Simulation summary

| Formula | Case | Theory | Remark | Result |
|---|---|---|---|---|
| the reaction (MeCp)* → cyclo[C(CH2)CHCHCHCH]* + H* on Rh(100) | - | harmonic transition-state theory on rev-vdW-DF2 | this method missed its lab check on barriers | log10 of the forward rate constant in s⁻¹ at 200 °C 10.0; log10 of the forward rate constant in s⁻¹ at 300 °C 10.4; log10 of the forward rate constant in s⁻¹ at 400 °C 10.7; log10(k_rev/s⁻¹) at 300 °C, per site at unit coverages 7.0 |
| HCOOH* → CHOH* + O* on Ru(0001) already carrying 2.9 × 10¹⁴ CH₂CHCH₂/cm² | cell cross-section 1.02 nm^2 | harmonic transition-state theory on r2SCAN+rVV10//rev-vdW-DF2 | the same calculation in rev-vdW-DF2 missed its lab check on clean surfaces' barriers | log10 of the forward rate constant in s⁻¹ at 200 °C 5.1; log10 of the forward rate constant in s⁻¹ at 300 °C 6.3; log10 of the forward rate constant in s⁻¹ at 400 °C 7.3 |
| reaction Ir(EtCp)(chd)* → Ir(chd)* + (EtCp)* on Ir(111) precovered with 5.6 NH per nm² | 1.61 nm² cell, chd: 1,3-cyclohexadiene | harmonic transition-state theory on RPBE//rev-vdW-DF2 | the layer rearranges into a lower form than its reference; counts from the reactant's rearranged layer; the top may be too high, as its layer is in a higher form than the reactant's; the search may have missed a lower arrangement of the layer; the path may rise further; only an estimate, as no saddle converged; may be too fast, as any rise to the separated fragments isn't counted; the reactant is unbound in this method, so this means little | log10 of the forward rate constant in s⁻¹ at 200 °C -8.3; log10 of the forward rate constant in s⁻¹ at 300 °C -4.6; log10 of the forward rate constant in s⁻¹ at 400 °C -2.0 |
| reaction Mo(CH2CHCH2)Cp(CO)2* + H* → MoCp(CO)2* + CH3CHCH2* on Mo(321) | - | harmonic transition-state theory on rev-vdW-DF2 | this method missed its lab check on barriers; an adsorbate's ring lies on the surface, and has nearly left its metal; the saddle is only one stage's, and another may be higher; the barrier may be far too high, as the path may not begin at the reactant's lowest pose; DFT didn't follow the whole path | log10 of the forward rate coefficient in s⁻¹ per surface site at 200 °C, for unit coverages of the reactants -1.9; log10 of the forward rate coefficient in s⁻¹ per surface site at 300 °C, for unit coverages of the reactants 1.0; log10 of the forward rate coefficient in s⁻¹ per surface site at 400 °C, for unit coverages of the reactants 3.1 |
| *CH₃Cl → *CH₃ + *Cl on NiAl(100) (Al-terminated) | - | harmonic transition-state theory on optB88-vdW//rev-vdW-DF2 | the same calculation in rev-vdW-DF2 missed its lab check on barriers | log10 of the forward rate constant in s⁻¹ at 200 °C 12.2; log10 of the forward rate constant in s⁻¹ at 300 °C 12.4; log10 of the forward rate constant in s⁻¹ at 400 °C 12.6; log10(k_rev/s⁻¹) at 300 °C, per site at unit coverages -11.9; base-10 logarithm of the reactive sticking coefficient at 300 °C 0.0 |
| reaction Al(CH3)3* → Al(CH3)2* + CH3* on Al-terminated RuAl(100) precovered with 2.5 (EtCp) per nm² | cell cross-section 1.61 nm^2 | harmonic transition-state theory on optB88-vdW//rev-vdW-DF2 | the same calculation in rev-vdW-DF2 missed its lab check on clean surfaces' barriers; the barrier may be far too high, as the path may not begin at the reactant's lowest pose; the saddle has no imaginary mode on a rigid slab; the layer rearranges into a higher form than its reference, and a lower one may exist; the search may have missed a lower arrangement of the layer | log10 of the forward rate constant in s⁻¹ at 200 °C 0.0; log10 of the forward rate constant in s⁻¹ at 300 °C 1.7; log10 of the forward rate constant in s⁻¹ at 400 °C 3.0 |